Computed values

formula & case & method & remark & result \\
\hline
aqueous cleavage of the Si-O bond of Si(OH)2-O in the ring Si(OH)2O(SiH2O)4 (a cluster model of SiO2) by F⁻ with NH4⁺ & associative mechanism, 3 additional explicit waters, preformed etchant complex at 1 mol/L & ωB97M-V/SMD//B3LYP-D4 & this method missed its lab check; the change with temperature is unreliable & Gibbs energy of activation at 80 °C taken as the largest increase from the reactants or any preceding minimum 66.6 kJ/mol; log10 k (Eyring, per bond, k in s⁻¹, 80 °C, 1 M preassociated etchant) 3.0 \\
aqueous cleavage of the Si-O bond of SiF-O at a corner of the prism Si6O9, on the edge between its two triangles, whose other corners bear H (a cluster model of SiO2) by HF2⁻ & associative attack at 1 molar etchant, with 3 more water molecules included explicitly & ωB97M-V/SMD//B3LYP-D4 & this method missed its lab check; the change with temperature is unreliable & Gibbs energy of activation at 80 °C taken as the largest increase from the reactants or any preceding minimum 45.6 kJ/mol; log10 of the reaction rate per bond in 1/s from the Eyring equation at 80 °C with 1 M etchant 6.1 \\